Computed values

Calculations on a Br atom (no bond to the surface; accepting 5 H bonds from N) of reacted HBr (split into Br (with no bond to the surface) and H (on N)) on (10$\bar{1}$0)-oriented GaN whose outermost Ga atoms each carry one NH$_2$ and whose outermost N atoms each carry one H (adsorbed at an areal density of 1.01/nm²) with HSE06 ΔSCF on r2SCAN+rVV10 geometries (remark: its lab check passed, but had no case like this; other products may be lower) yield a Br 3d5/2 binding energy (referenced to the vacuum level of the adsorbate-free surface, calibrated to one measured line) of 71.82 eV.